PBEsol gives Ir6ZrHf2Sc3 (space group Cmmm, #65) a heat of formation of -0.92 eV/atom. r2SCAN gives Hf2MnB2 (space group P4/mbm) a heat of formation of -0.64 eV/atom. SG4 predicts that Ti6C3N2 (space group C2/m) (remark: doubtful: it includes the strain energy of another functional's geometry) has a heat of formation of -1.31 eV/atom. LDA gives Y8Ge5Sn (space group I-4) a heat of formation of -0.93 eV/atom. HSE06 predicts that Ni2Se3 (space group R-3c, #167) (remark: doubtful: it includes the strain energy of another functional's geometry) has a heat of formation of -0.26 eV/atom. As measured, MgTiO3 (R-3) has a formation enthalpy of -1573.6 kJ/mol. r2SCAN+D3(BJ) predicts that LiNbO3-type MgTiO3 (space group R3c) has a heat of formation of -3.26 eV/atom. PBEsol predicts that Al3GaInP5 (space group R3m, #160) has a heat of formation of -0.45 eV/atom. PBEsol predicts that Lu2Y3LaN6 (space group C2, #5) has a heat of formation of -1.75 eV/atom. MACE-MPA-0 (machine-learned potential) predicts that Zr2Hf6N (space group Fm-3m, #225) has a heat of formation of -0.38 eV/atom. PET-OMAD-S (machine-learned potential) gives AlZn2Rh3 (space group Cmmm, #65) a heat of formation of -0.67 eV/atom. HSE06 gives In7Au2Sr3 (space group C2/m, #12) (remark: doubtful: it includes the strain energy of another functional's geometry) a heat of formation of -0.45 eV/atom. PET-OMat-S (machine-learned potential) gives PdCoSb2 (space group P-3m1, #164) a heat of formation of -0.28 eV/atom.